- Al4Ca (I4/mmm), off-center substitutional Cl at the Al site, the 4e Al site: RPBE + defect scattering theory (remark: not checked against measurements; a host atom left its site as it relaxed) direction-averaged residual resistivity per atomic percent in the dilute limit 27.8 μΩ cm per at.%
- surface reaction O3_ads → O2_ads + O_ads on Rh(111) with 9.9 × 10¹⁴ cm⁻² of preadsorbed O, 1.01 nm² cell: optB88-vdW//rev-vdW-DF2 (remark: the same calculation in rev-vdW-DF2 missed its lab check on clean surfaces' barriers; the layer rearranges into a higher form than its reference, and a lower one may exist; the saddle has no imaginary mode on a rigid slab; the search may have missed a lower arrangement of the layer) Ea of the reverse step, with the products adsorbed apart as the reference 1.48 eV
- OH-terminated amorphous TiO2 (4.1 OH nm⁻²), reaction O-H* + HfCpCl3 → O-HfCl3* + CpH (HfCpCl3 = trichloro(cyclopentadienyl)hafnium), 1.46 nm² cell: r2SCAN+rVV10 (remark: not checked against measurements; one patch of a glass that a learned potential made) E(adsorbed products) − E(separated reactants) -1.11 eV, E(separated products) − E(separated reactants) -0.47 eV, desorption energy of the gaseous by-product 0.64 eV
- gaseous AlMe2(NH3), name: amminedimethylaluminium: ωB97X-D3(BJ) aluminum–carbon distance (centre to ligand) 1.984 Å, distance between Al and N 2.100 Å, θ(C–Al–C) 116 degrees, angle subtended at Al by C and N 98 degrees
- amorphous Si3N4 with 4.3 NH2 and 4.3 NH per nm², reaction N-H* + HfCl4 → N-HfCl3* + HCl at a full inhibitor layer of butyltrihydroxysilane (bound by Si(nBu)(OH)3 + NH2* → SiC4H11O3* + NH3; 3.4 per nm²), less one molecule per cell,, 1.16 nm² cell: r2SCAN+rVV10 (remark: not checked against measurements; an unconfirmed saddle; its edge-sharing tetrahedra may be unusually reactive; one patch of a glass that a learned potential made; the reference layer relaxed to a lower form; the slab has a lower form) transition-state energy relative to the separated reactants 0.02 eV, ETS − EIS, with the adsorbed state as initial state (IS) 1.77 eV, change in transition-state energy on inhibition, inhibited minus uninhibited, most favourable site on each surface 1.31 eV
- La on the Ba site at the 180° ferroelectric domain wall on the (100) plane in tetragonal BaTiO3, with a and b clamped to SrTiO3, charge +1, defect at (0, 0, 0) of the non-polar parent's cell, one defect per 65 Å² of wall, wall moving held flat: r2SCAN on r2SCAN+rVV10 geometries (remark: not checked against measurements) DW migration barrier, defect-free, same wall area 0.312 eV
- InGaZnO4 with an amorphous structure, O atom (bonded to 2 In and 1 Ga at 1.81 to 2.32 Å), defect-free, quenched sample 5: LAK on r2SCAN geometries (remark: such values missed their lab check; a learned potential made the glass) ¹⁷O C_Q -4.46 MHz
- amorphous SiO2 with 4.1 OH per nm², reaction imidazole → N2C3H3* + H* (by N-H scission, opening one of the surface's Si-O bonds), 1.45 nm² cell: rev-vdW-DF2//r2SCAN+rVV10 (remark: not checked against measurements; one patch of a glass that a learned potential made; the slab has a lower form) E(adsorbed products) − E(separated reactants) -0.05 eV
- H2S adsorbed at the fluorinated (-111) face of monoclinic HfO2, 18.3 F per square nanometre, coverage 0.76 per nm², intact: r2SCAN+rVV10 in VASP (remark: not checked against measurements; the surface is metastable, as it has a lower form; a bond of the surface opens) adsorption energy (negative if bound) -0.70 eV
- the aqueous cleavage of the Si-O bond of Si(OSiH3)2Cl-OSiH3 (a cluster model of SiO2) by acid hydrolysis with H3O⁺, 3 further explicit waters, etchant at 1 mol/L, associative path: ωB97M-V/SMD//B3LYP-D4 (remark: this method missed its lab check; probably too high, as the hydronium must stay beside the bond) G_rel of the reactant complex (RC) at 25 °C, with the infinitely separated reactants set to zero 44.4 kJ/mol, relative Gibbs energy of TS1 (Si-O formation, 25 °C, separated reactants taken as zero) 78.1 kJ/mol, G_rel of the intermediate (adduct, 25 °C, separated reactants as reference) 73.3 kJ/mol, Gibbs energy change from the separated reactants to transition state 2 (Si–O bond scission accompanied by 2 hydrogen transfers) at 25 °C 115.9 kJ/mol, Gibbs energy ΔG of the post-reactive complex relative to the reactants at infinite separation (25 °C) 61.5 kJ/mol
- diamond cubic Si (Fd-3m), Y on Si's site, charge 0, spin 1/2, about C1 symmetry, nucleus: Si with 4 Si at 2.36 to 2.37 Å, 3.07 Å from the atom with the most spin, mean of 2 alike: r2SCAN on HSE06 geometries (remark: sensitive to the k-mesh; the isotropic part lacks core polarization) A_iso(²⁹Si) -31.5 MHz, anisotropic part b of the silicon-29 hyperfine interaction (where A∥ = a + 2b) -1.57 MHz
- third transition state in the aqueous cleavage of the Ge-O bond of Ge(OH)3-OSiH3 (a cluster model of SiGe's oxide) by HCl, 3 further explicit waters, etchant at 1 mol/L, its parts already together, associative path; at this point: Ge-O breaks: ωB97M-V/SMD//B3LYP-D4 Ge–O(leaving group) Wiberg bond index 0.18, net atomic charge of the germanium centre from intrinsic atomic orbitals 1.60 e, q_IAO(leaving O) -0.88 e
- MoO(OH)I2* + H* -> MoOI2* + H2O* on Mo (110): optB88-vdW//rev-vdW-DF2 (remark: the same calculation in rev-vdW-DF2 missed its lab check; only an estimate, as no saddle converged; further bonds break past the saddle) activation energy relative to the separately adsorbed reactants 1.37 eV
- gas-phase dissociative ionization e⁻ + GeHMe → GeMe + H⁺ + 2 e⁻: r2SCAN-D4//ωB97X-D3(BJ) (remark: not checked against measurements) Eth (thermochemical, 0 K) 16.43 eV
- gaseous FeF(CO)⁺, quintet, cation of: carbonylfluoroiron: ωB97X-D3(BJ) distance between Fe and F 1.702 Å, distance between Fe and C 2.177 Å, angle subtended at Fe by C and F 179 degrees
- gaseous TaO(OEt)3: PBE0-D3(BJ) magnitude of the dipole moment 0.89 D, energy of the highest-lying occupied molecular orbital -8.01 eV, calculated energy difference between the LUMO and the HOMO 7.76 eV, zero point energy 562.1 kJ/mol, S°(298 K) 551 J/(mol K), harmonic wavenumber of the most intense infrared absorption 1157 1/cm
- transition state of the gas-phase reaction CoCp(CO)2 + Si(OH)4 → Co(OSi(OH)3)(CO)2 + CpH, singlet path; second reactant: a molecular model of a silanol, in a model with no Si-H; surface modeled: silica: ωB97X-D3(BJ) interatomic distance R(Co-C) of the cleaving bond 2.32 Å, order of the breaking cobalt-carbon bond from Mayer analysis 0.67, interatomic distance R(H-O) of the cleaving bond 1.31 Å, order of the breaking hydrogen-oxygen bond from Mayer analysis 0.30, d(Co–O) of the forming bond 1.90 Å, Mayer bond order of the incipient Co···O bond 0.51
- a free-standing (101) film of 12 cation layers cut from polar orthorhombic (Pca21) ZrO2, polar axis c, with 1 × (F⁻ added on the positive face and O replaced by F on the negative face) per 37 Å² cell: r2SCAN+rVV10 (remark: not checked against measurements) cation layer 7 effective coordination number (layers numbered from the +P face) 6.8, cation layer 8 effective coordination number (layers numbered from the +P face) 6.7, cation layer 9 effective coordination number (layers numbered from the +P face) 6.6, cation layer 10 effective coordination number (layers numbered from the +P face) 6.7, cation layer 11 effective coordination number (layers numbered from the +P face) 6.5, cation layer 12 effective coordination number (layers numbered from the +P face) 5.1
- single Ir adatom on suspended single-layer 1H-MoS2 containing one S vacancy in its upper face, at 4% biaxial tension: HSE06+rVV10 on r2SCAN+rVV10 geometries (remark: the same calculation in r2SCAN+rVV10 missed its lab check) −ΔE_ads at the most stable site, relative to the free atom 5.90 eV, relative energy of the permeation transition state (reference: isolated atom) -4.23 eV, energy of the lowest-energy site referenced to the adatom on the pristine sheet -2.62 eV, energy at the top of the pass-through path measured from the adatom state on the pristine monolayer -0.96 eV
- amorphous In-Ga oxide (In:Ga = 1:1), Ga atom (bonded to 4 O at 1.83 to 1.86 Å), defect-free, quenched sample 1: HSE06 on r2SCAN geometries (remark: such values missed their lab check; a learned potential made the glass; the sign means little, as η is near 1) C_Q(⁷¹Ga) -18.1 MHz
- InGaZnO4 (R3m) with W on 6.25% of the In sites (7.7×10²⁰ cm⁻³), crystal with Ga and Zn in separate layers, periodic array of neutral dopants, at the undoped r2SCAN lattice, site symmetry 3m, no spin-orbit coupling: LAK on r2SCAN geometries (remark: not checked against measurements; its carriers are neither clearly free nor bound) mean energy of the majority-spin W d level in the conduction band (above the valence band edge) 2.49 eV, bottom of the majority-spin W d level in the conduction band (above the valence band edge) 2.27 eV, top of the majority-spin W d level in the conduction band (above the valence band edge) 2.59 eV, filling of the majority-spin W d level in the conduction band 85 %, share on W of the majority-spin W d level in the conduction band 72 %
- interstitial H near the interfaces of the Hf0.5Zr0.5O2/SiO2 stack on Si(001), 6.5 Å into the Si from interface 1, the upper (001) face of Si against SiO2, bonded to 2 Si at charge +1, bonded to 1 Si at charge -1: r²SCAN (remark: one site in one model; its depth differs with its charge; the same calculation in HSE06 missed its lab check) U_eff = E(q+1) + E(q−1) − 2E(q) at q = 0 -0.07 eV
- bixbyite Dy2O3, point defect S_O: HSE shortest S–Dy bond length, q = 0 2.48 Å, sulfur displacement from the lattice site in the 0 charge state 0.40 Å, shortest S–Dy bond length, q = -1 2.49 Å, sulfur displacement from the lattice site in the -1 charge state 0.41 Å
- BaSnO3 perovskite, (111) film at -2% biaxial strain, space group C2/c, pseudocubic axes a ≤ b ≤ c: LDA (remark: the same calculation in r2SCAN+rVV10 missed its lab check; its symmetry isn't settled; r2SCAN+rVV10 missed a lab check of how strain shifts anatase's soft mode) soft-mode frequency along the a axis 128 1/cm, frequency of the soft mode polarized along b 128 1/cm, c-axis soft-mode frequency 147 1/cm, relative weight of the soft mode in the phonon part of the permittivity (E ∥ a) 0.15, soft-mode share of the b-axis lattice permittivity 0.15, fraction of the c-axis ionic permittivity due to the soft mode 0.17